DFT results

compound & symmetry & case & theory & net spin on all the O atoms [electrons] & net spin on all the Si atoms [electrons] \\
\hline
alpha-quartz SiO2 & P3221 & interstitial O, charge +1, spin 1/2, about C1 symmetry & HSE06 & 1.00 & -0.01 \\